First-principles data

r2SCAN+rVV10//rev-vdW-DF2 predicts that adsorbed Rh(CH2CHCHCH2) on Rh(211) (remark: the same calculation in rev-vdW-DF2 missed its lab check; the slab's lower magnetic state isn't used) has a formation energy (reference species: Rh(s), CH4(g), H2(g)) of 2.61 eV. rev-vdW-DF2 predicts that Ru(dmbd)(CO) adsorbed on Ru(10-15) (dmbd: 2,3-dimethylbutadiene) (remark: this method missed its lab check) has a formation energy ΔEf with respect to solid ruthenium and gaseous CH4, H2O and H2 of 3.97 eV. optB88-vdW//rev-vdW-DF2 predicts that surface-bound Ti(C2H4)I3 on aluminum-terminated Al3Ti(110) (remark: the same calculation in rev-vdW-DF2 missed its lab check; some starts fell apart, so it may be short-lived) has a formation energy ΔEf with respect to solid titanium and gaseous CH4, HI and H2 of -4.02 eV. HSE06 (relaxed in HSE06) gives the Cl_O defect in a-In-Ga-Zn-O with a cation ratio of In:Ga:Zn = 1:1:2 (at an O site originally bonded to Zn at 1.94 Å, Zn at 2.00 Å, In at 2.12 Å, Ga at 2.14 Å, Fermi level at the conduction band minimum, against ½Cl2 and ½O2) (remark: a learned potential made the glass; not checked against measurements; one site in one model) an E^f (q = +1) of 2.09 eV. HISS predicts that O interstitial in amorphous In-Ga-Zn-O (In:Ga:Zn = 1:4:1) (at a site where it rests at charge 0 as a peroxide ion, with O bonded to Ga at 1.92 Å, Ga at 1.95 Å, and O bonded to Ga at 2.03 Å, Zn at 2.06 Å, Fermi level at the conduction band minimum, against ½O2) (remark: a learned potential made the glass; not checked against measurements, and a related check on crystals missed; a single hole may be bound too weakly; one site in one model) has an E^f (q = -1) of -0.38 eV. HSE06 gives interstitial chlorine in low-density amorphous InGaZnO4 (4.75 g/cm³) (at a site where it rests at charge -1 as a chloride ion, with Cl bonded to Zn at 2.60 Å, In at 2.65 Å, Fermi level at the conduction band minimum, against ½Cl2) (remark: a learned potential made the glass; not checked against measurements; one site in one model) an E^f (q = -1) of -1.35 eV. r2SCAN+rVV10//rev-vdW-DF2 predicts that CH2CCH adsorbed on Al-terminated θ-CuAl2(001) (remark: the same calculation in rev-vdW-DF2 missed its lab check) has an E_f (vs. CH4(g), H2(g)) of 3.30 eV. r2SCAN+rVV10//rev-vdW-DF2 gives TaHCp adsorbed on N-terminated ε-TaN(10-11) (remark: the same calculation in rev-vdW-DF2 missed its lab check) a formation energy (reference species: Ta(s), CH4(g), H2(g)) of 3.53 eV.